Simulation summary

formula & symmetry & method & cell volume per atom [Å^3/atom] \\
\hline
PbZnSSe & P3m1 & PET-OMat-S (machine-learned potential) & 28.6 \\